Task: estimate the PBEsol ΔSCF on r2SCAN+rVV10 geometries result for a surface In atom (bonded to 3 P, and to F of the adsorbate; 0.4 Å below the adsorbate-free surface's top heavy atom; one of 2 alike) beside reacted SF6 (split into F3S (with no bond to the surface), 2 × F (on In) and F (on P)) on InP(110) (clean surface) (adsorbed at a surface density of 0.68 × 10¹⁴ per cm²) (remark: its lab check passed, but had no case like this; its calibration, in a metal, may not carry over; other products may be lower).
Answer: In 3d5/2 BE (vs. E_vac of the adsorbate-free surface, one-point calibration to experiment) 449.29 eV